Simulation summary

r²SCAN gives an O atom (bonded to 1 In, 1 Ga and 2 Zn; to 1 Ga and 2 Zn without the defect; 2.15 Å from the defect) at an O vacancy (charge 0; the missing O was bonded to 2 Ga and 1 Zn; nearest metals Ga at 1.5 Å, Ga at 1.6 Å, Zn at 1.9 Å, Zn at 3.1 Å and Ga at 3.7 Å) in reduced-density amorphous InGaZnO4 (ρ = 5.24 g cm⁻³) (remark: not checked against measurements; a learned potential made the glass; with the core hole its sign may differ) an initial-state O 1s binding-energy shift (relative to its element's mean in the defect-free film) of 0.04 eV and an initial-state O 1s binding-energy shift (relative to the same atom without the defect) of 0.46 eV.